| formula | space group | case | method | atomic volume [Å^3/atom] |
|---|---|---|---|---|
| lutetium nickel borocarbide (LuNi₂B₂C) | I4/mmm, no. 139 | - | PET-OMAD-S (machine-learned potential) | 10.3 |
| AgAl3 | C2/m | -1.6% biaxial strain in the (001) plane | EAM (force field) | 16.5 |
| GeSiO₄ | C222₁, no. 20 | - | LDA | 13.2 |
| Ba2BiTaO6 | R-3 | +1% uniaxial strain along [0001] | PET-OMat-S (machine-learned potential) | 16.3 |
| CoNi3Ge2Si2 | P4mm | +1.6% uniaxial strain along [001] | SevenNet-0 (machine-learned potential) | 12.4 |
| TaMoTe4 | P-6m2 | +1.2% biaxial strain in the (0001) plane | rev-vdW-DF2 | 26.5 |
| Ge₂STe | Cm, no. 8 | - | PBE | 25.1 |
| MoReTe₄ | P6̄m2, no. 187 | pressurized to 3 GPa | rVV10 | 25.1 |